{"compound": "Zn3CdMg2O6", "space_group": "Pm, monoclinic", "system": "neutral Mg vacancy (V(Mg)) (site 1 of 2), 24-atom simulation cell, with respect to the elemental phases", "method": "r²SCAN", "E_f [eV]": 8.75}